According to r²SCAN+rVV10, Tl5InCl6 (C2/m, no. 12) has an EFG tensor eigenvalue V_zz for In of 0.107 ×10²¹ V/m², an EFG asymmetry parameter η at the In site of 0.01, a magnitude of e²qQ/h at the In site of 1.99 MHz and a highest-frequency In NQR line of 0.332 MHz.
At the DFT (r2SCAN) level, Sc4Te3Se (Cmmm, no. 65) shows an EFG tensor eigenvalue V_zz for Se of 2.06 ×10²¹ V/m² and an EFG asymmetry parameter η at the Se site of 0.03.
According to r²SCAN+rVV10, KZnAs (P63/mmc, no. 194) has an EFG tensor eigenvalue V_zz for K of -1.35 ×10²¹ V/m², an EFG asymmetry parameter η at the K site of 0.00, a magnitude of e²qQ/h at the K site of 1.96 MHz, a highest-frequency K NQR line of 0.982 MHz, an EFG tensor eigenvalue V_zz for Zn of 12.7 ×10²¹ V/m² and an EFG asymmetry parameter η at the Zn site of 0.00.
According to DFT (r2SCAN), Ba2CaAlGe2 (Ibam, no. 72) has an EFG tensor eigenvalue V_zz for Ba of -8.42 ×10²¹ V/m², an EFG asymmetry parameter η at the Ba site of 0.76, a magnitude of e²qQ/h at the Ba site of 48.1 MHz, a highest-frequency Ba NQR line of 26.3 MHz, an EFG tensor eigenvalue V_zz for Ca of 3.07 ×10²¹ V/m² and an EFG asymmetry parameter η at the Ca site of 0.01.
According to DFT (r2SCAN), HfNi9Si2 (P4/mmm, no. 123) has an EFG tensor eigenvalue V_zz for Hf of 4.87 ×10²¹ V/m², an EFG asymmetry parameter η at the Hf site of 0.00, a magnitude of e²qQ/h at the Hf site of 397 MHz, a highest-frequency Hf NQR line of 85.1 MHz and an EFG tensor eigenvalue V_zz for Si of 0.03 ×10²¹ V/m².
According to r²SCAN+rVV10, C2H8Br2N4S2Se (P21/c) has an EFG tensor eigenvalue V_zz for Se of -76.5 ×10²¹ V/m² and an EFG asymmetry parameter η at the Se site of 0.22.
At the r²SCAN+rVV10 level, C10H9F3N2O (P21) shows an EFG tensor eigenvalue V_zz for O of 16.0 ×10²¹ V/m², an EFG asymmetry parameter η at the O site of 0.95, a magnitude of e²qQ/h at the O site of 9.90 MHz and a highest-frequency O NQR line of 2.64 MHz.
At the DFT (r2SCAN) level, Cs3Nb5O14 (P31m) shows an EFG tensor eigenvalue V_zz for Cs of 6.87 ×10²¹ V/m², an EFG asymmetry parameter η at the Cs site of 0.80, a magnitude of e²qQ/h at the Cs site of 0.570 MHz and a highest-frequency Cs NQR line of 0.114 MHz.
At the DFT (r2SCAN) level, W2CoIr5 (Amm2, no. 38) shows an EFG tensor eigenvalue V_zz for Co of -2.24 ×10²¹ V/m², an EFG asymmetry parameter η at the Co site of 0.39, a magnitude of e²qQ/h at the Co site of 22.7 MHz and a highest-frequency Co NQR line of 4.79 MHz.
According to DFT (r2SCAN), Na2S2O8 (P-1, no. 2) has an EFG tensor eigenvalue V_zz for Na of 0.74 ×10²¹ V/m², an EFG asymmetry parameter η at the Na site of 0.53, a magnitude of e²qQ/h at the Na site of 1.85 MHz, a highest-frequency Na NQR line of 0.970 MHz, an EFG tensor eigenvalue V_zz for S of 7.21 ×10²¹ V/m² and an EFG asymmetry parameter η at the S site of 0.05.
At the r²SCAN+U level, AgZnNi2F8 (C2/m, no. 12) shows an EFG tensor eigenvalue V_zz for Ni of -3.29 ×10²¹ V/m², an EFG asymmetry parameter η at the Ni site of 0.01, a magnitude of e²qQ/h at the Ni site of 12.9 MHz and a highest-frequency Ni NQR line of 6.44 MHz.
At the DFT (r2SCAN) level, BaCaMg17 (R3m, no. 160) shows an EFG tensor eigenvalue V_zz for Ba of 0.00 ×10²¹ V/m², an EFG tensor eigenvalue V_zz for Ca of 0.05 ×10²¹ V/m², an EFG asymmetry parameter η at the Ca site of 0.00, a magnitude of e²qQ/h at the Ca site of 0.051 MHz and a highest-frequency Ca NQR line of 0.011 MHz.
According to DFT (r2SCAN), Sr2Ni3CuSi2 (P3m1, no. 156) has an EFG tensor eigenvalue V_zz for Cu of 7.46 ×10²¹ V/m², an EFG asymmetry parameter η at the Cu site of 0.00, a magnitude of e²qQ/h at the Cu site of 39.7 MHz and a highest-frequency Cu NQR line of 19.8 MHz.
At the DFT (r2SCAN) level, SrAg2BS4 (I-42m) shows an EFG tensor eigenvalue V_zz for B of 0.21 ×10²¹ V/m², an EFG asymmetry parameter η at the B site of 0.00, a magnitude of e²qQ/h at the B site of 0.209 MHz, a highest-frequency B NQR line of 0.104 MHz, an EFG tensor eigenvalue V_zz for S of -11.3 ×10²¹ V/m² and an EFG asymmetry parameter η at the S site of 0.18.
At the DFT (r2SCAN) level, Y4GaSe2S (P2/m, no. 10) shows an EFG tensor eigenvalue V_zz for Ga of 3.88 ×10²¹ V/m², an EFG asymmetry parameter η at the Ga site of 0.12, a magnitude of e²qQ/h at the Ga site of 16.0 MHz, a highest-frequency Ga NQR line of 8.03 MHz, an EFG tensor eigenvalue V_zz for S of -1.44 ×10²¹ V/m² and an EFG asymmetry parameter η at the S site of 0.50.
At the DFT (r2SCAN) level, Sc2Pd5Ge (Pbam, no. 55) shows an EFG tensor eigenvalue V_zz for Sc of -0.47 ×10²¹ V/m², an EFG asymmetry parameter η at the Sc site of 0.71, a magnitude of e²qQ/h at the Sc site of 2.48 MHz, a highest-frequency Sc NQR line of 0.504 MHz, an EFG tensor eigenvalue V_zz for Ge of 5.43 ×10²¹ V/m² and an EFG asymmetry parameter η at the Ge site of 0.95.